crystal & space group & system & theory & remark & result \\
\hline
MoO$_6$W & No. 99 & tantalum dopant on a tungsten site (Ta$_{\mathrm{W}}$), 1/4 substitution & GGA-PBE & - & unit-cell edge length a 5.358 Å; length of lattice vector c 4.057 Å; average bond length at the dopant site (5 nearest neighbors) 1.948 Å; atomic volume change ΔΩ/Ω$_0$ 0.820 % \\
AgCd & No. 187 & - & GGA-PBEsol & - & density of states within about 0.2 eV of the Fermi energy 0.309 states/eV per atom; mean Fermi velocity ⟨v$_F$⟩ 12.28 10⁵ m/s \\
NTiZr & No. 65 & (010) slab, slab thickness = 11.5 Å & GGA-PBE & - & surface formation energy 2.43 J/m^2 \\
SiGe & P63mc & (10-10) surface, 13.6 Å film, hydrogen-capped & GGA-PBE & - & electron affinity (EA) 3.72 eV \\
BaBrNSr & No. 160 & - & GGA-PBEsol & - & calculated widest gap in the density of states around E$_F$ 1.499 eV; calculated highest occupied to lowest unoccupied eigenvalue gap 1.499 eV \\
Ge$_3$Si$_2$Sn & No. 119 & (100) slab, 4.1 Å slab, dangling bonds saturated with H & GGA-PBE & - & distance between the slab's top and bottom atomic planes, not counting H 2.147 Å; shortest distance between non-H atoms 2.395 Å \\
Ga$_5$InN$_6$ & No. 6 & carbon dopant on a nitrogen site (C$_{\mathrm{N}}$) (site 6 of 6), 8.33% C-doped & GGA-PBE & doubtful & M$_{tot}$ per cell 0.126 μB; largest single-site spin moment (m$_{max}$) 0.027 μB \\
Ag$_2$GaLi & No. 225 & mercury dopant on a gallium site (Hg$_{\mathrm{Ga}}$), 1/8 substitution & LDA & doubtful: it includes the strain energy of another functional's geometry & substitution energy 0.37 eV \\